Simulation summary

rhombohedral K2SrZn2H8 (R-3m); DFT-r2SCAN; formation energy per atom: -0.36 eV/atom